First-principles data

## zinc-blende boron phosphide in F-43m, Te at the P position
hybrid DFT (HSE06) results
remark: a further charge may be stable; this method missed its lab check
highest stable defect charge state: 1 e
lowest stable charge state: 0.00 e

## amorphous In-Ga oxide (In:Ga = 1:1), O atom (bonded to 3 In at 2.06 to 2.14 Å), defect-free, quenched sample 8
HSE06 on r2SCAN geometries results
remark: such values missed their lab check; a learned potential made the glass
¹⁷O quadrupolar coupling constant C_Q: 6.30 MHz